Calculated properties

Formula  Space group  Case  Method  Remark  Result
TiMoN2  P4/mmm  (100) surface, ending in half a plane of MoN over TiN  r2SCAN meta-GGA  -  mean of the two principal surface stresses (tension positive) 3.9 N/m
calcium magnesium nitride  P3̄m1  S substitutional on N, defect formation energy minimized over growth conditions  r2SCAN with HSE06 band edges  further charges may be stable  defect formation energy at mid-gap 1.57 eV
ScFe₆Ge₄  R3̄m  (0001) slab, terminated by a half-occupied layer of ScGe₂, with 3 Fe beneath  r2SCAN meta-GGA  -  outward shift δz of outer Sc atoms with respect to mid-slab -0.05 angstrom
CrGa  R3̄m  (112̄0) slab, terminated by 2 Ga, with 2 Cr beneath  r2SCAN meta-GGA  -  vacuum work function 4.60 eV